Co2MoNb3 (Fmm2) by PET-OMat-S (machine-learned potential) -> K0 205 GPa
Zn3Ca2SrBa6 (Cmm2), ε_biax = -1.5% in the (001) plane by r²SCAN+rVV10 -> calculated bandgap 0.00 eV
CuAu2 (I4/mmm) by EAM (force field) -> mean atomic volume 15.3 Å^3/atom
ZrSc2Al2 (I4/mmm) by PBEsol -> enthalpy of formation -0.18 eV per atom
NiPSe3 (C2/m), +3.6% (001) biaxial strain, out-of-plane dimension fixed by HSE06 (remark: not the ground state) -> net magnetization 0.40 μ_B/atom
TaZrSi (P4/nmm) by PBEsol -> mean atomic volume 17.8 Å^3/atom
Hg3CdSe2Te2 (Cmm2) by vdW-DF3-opt1 -> mean atomic volume 32.1 Å^3/atom
Ta2GeSi3 (Amm2) by PET-MAD-S 1.6 (machine-learned potential) -> K0 153 GPa
B2NP (P-4m2) by GFN1-xTB (tight binding) -> K0 235 GPa
GaCu3Y2 (Cm) by r2SCAN -> ρ(300 K) 52.6 micro-ohm cm
K2PdS3 (C2/m) by AM05 (remark: doubtful) -> directionally averaged hole effective mass (harmonic mean) 1.396 m_e
InB3P2Sb2 (P-4m2) by r2SCAN (remark: without LO-TO splitting) -> top zone-centre optical mode 638 cm^-1